{"compound": "PtBiTe", "space_group": "P213", "system": "Cl substituting for Te, 1 in 8", "method": "LDA", "density of states N(E) averaged over approximately EF ± 0.4 eV [states/eV per atom]": 0.426}
{"compound": "TaMoS₂Se₂", "space_group": "P6̄m2", "system": "neutral V_S, supercell size: 24 atoms", "method": "LDA", "density of states N(E) averaged over approximately EF ± 0.4 eV [states/eV per atom]": 0.527}